{"formula": "IrPd3GeSi3", "sg": "R3", "case": "at 4.5 gigapascals", "xc": "DFT-PBEsol", "volume [Å³/atom]": 13.7}